Simulation summary

When NaLiO8Cl2 in Amm2 (under biaxial strain of -1.2% in the (100) plane) is calculated with PET-OMat-S (machine-learned potential), the volume per atom is 13.5 A^3/atom. We ran RPBE on SrAl2Si2 in P-3m1 and found that its volume per atom is 23.2 A^3/atom.